Simulation summary

Co5Ga (C2/m, no. 12) by DFT-r2SCAN => elastic constant (C46) -50.6 GPa